Computed values

ZrSb in P63/mmc, No. 194
functional: r2SCAN+rVV10
E_f: -0.81 eV atom⁻¹

Ba5Y8Mn4O21 in I4/m, No. 87, gap: HSE06, wavelength: 589, thickness: 500
functional: r2SCAN+U
calculated Kane energy EP of the lowest direct interband transition: 0.00 eV

NdRhZn in Pnma, No. 62
functional: r²SCAN
V/N: 19.8 Å3/atom

Ta3Ge in I-4, No. 82, (110) surface plane
functional: r²SCAN
electron work function: 3.88 eV

Li2Sc2B2TeO10 in P21/c, No. 14
functional: r²SCAN
calculated minimum direct band gap: 4.28 eV

Mg2Pd8Sb in C2/m, No. 12
functional: r²SCAN
E_f: -0.47 eV atom⁻¹

Mg2Cd3TeS4 in I-4m2, No. 119, silver incorporated on the magnesium sublattice (Ag_Mg)
functional: the study of a defect (r2SCAN+rVV10, against HSE06's band edges, with one trapped carrier's self-interaction removed)
E_form (mid-gap Fermi level, growth conditions favoring the defect): 0.41 eV
ΔHf of the defect at EF = E_VBM + Eg/2 on its energetically preferred site, in its most favorable growth limit: 0.41 eV

Cs7YbHg4Ge4Te16 in P1
functional: HSEsol
calculated electronic band gap: 0.00 eV